| crystal | symmetry | case | theory | remark | result |
|---|---|---|---|---|---|
| Hf2AlTiC4 | #47 | uniaxial strain ε = -0.5% along [100] | LDA | - | lattice parameter along the a axis 3.140 Å; unit-cell edge length b 4.401 Å; c-axis lattice parameter 6.346 Å; density ρ 9.086 g cm⁻³; avg. NN distance rNN 2.197 Å; shortest Hf–neighbor distance in the first coordination shell 2.202 Å |
| LaVO2S | P4/mmm | at 4 GPa | PBEsol | doubtful | magnetization M 0.08 μ_B/atom |